Calculated properties

Task: estimate the LAK on r2SCAN geometries result for an In atom (bonded to 4 O; to 5 O without the defect; 2.57 Å from the defect) at an O vacancy (charge +2; the missing O was bonded to 3 In and 1 Ga; nearest metals In at 1.7 Å, Ga at 2.5 Å, In at 2.5 Å, In at 2.6 Å and Zn at 3.0 Å) in amorphous InGaZnO4 of low density (5.53 g/cm³) (remark: such values missed their lab check, which had only other elements; a learned potential made the glass; includes a lasting rearrangement of the glass).
Answer: nuclear quadrupole interaction constant C_Q(¹¹⁵In) 224 MHz